Simulation summary

crystal	symmetry	method	result
monoclinic TlKRb2Cl4	P2/m, no. 10	r²SCAN+rVV10	mean Bader effective charge QB of Rb 0.85 e; mean Bader effective charge QB of K 0.86 e; mean Bader effective charge QB of Tl 0.72 e; mean Bader effective charge QB of Cl -0.82 e
triclinic CaI4	P-1, no. 2	r²SCAN+rVV10	mean Bader effective charge QB of Ca 1.53 e; mean Bader effective charge QB of I -0.38 e
orthorhombic PdZr3S	Cmcm, no. 63	r2SCAN	mean Bader effective charge QB of Zr 1.33 e; mean Bader effective charge QB of Pd -2.16 e; mean Bader effective charge QB of S -1.82 e
orthorhombic GeH2SI2	Cmc2_1, no. 36	r²SCAN+rVV10	mean Bader effective charge QB of Ge 0.77 e; mean Bader effective charge QB of H 0.07 e; mean Bader effective charge QB of S -0.02 e; mean Bader effective charge QB of I -0.45 e
tetragonal AlRu5Nb4	P4/mmm, no. 123	r2SCAN	mean Bader effective charge QB of Nb 1.18 e; mean Bader effective charge QB of Ru -1.31 e; mean Bader effective charge QB of Al 1.87 e
tetragonal Li2RbAsSe4	I-42m, no. 121	r²SCAN+rVV10	mean Bader effective charge QB of Rb 0.78 e; mean Bader effective charge QB of Li 0.90 e; mean Bader effective charge QB of As 0.69 e; mean Bader effective charge QB of Se -0.82 e
Nb4GeB	P4/mcc	r2SCAN	mean Bader effective charge QB of Nb 0.65 e; mean Bader effective charge QB of Ge -1.13 e; mean Bader effective charge QB of B -1.48 e
tetragonal Rh4CrMg3	P4/mmm, no. 123	r2SCAN	mean Bader effective charge QB of Mg 1.58 e; mean Bader effective charge QB of Cr 0.95 e; mean Bader effective charge QB of Rh -1.43 e
orthorhombic Zn4Ag4Sr3	Immm, no. 71	r2SCAN	mean Bader effective charge QB of Sr 1.39 e; mean Bader effective charge QB of Ag -0.72 e; mean Bader effective charge QB of Zn -0.32 e
hexagonal Al3FeSc2	P6_3/mmc, no. 194	r2SCAN	mean Bader effective charge QB of Sc 1.42 e; mean Bader effective charge QB of Fe -1.91 e; mean Bader effective charge QB of Al -0.31 e
orthorhombic GaPd3As	Pmc2_1, no. 26	r2SCAN	mean Bader effective charge QB of Pd -0.26 e; mean Bader effective charge QB of Ga 0.64 e; mean Bader effective charge QB of As 0.15 e
B2 FeCo	Pm-3m	r2SCAN	mean Bader effective charge QB of Fe 0.27 e; mean Bader effective charge QB of Co -0.27 e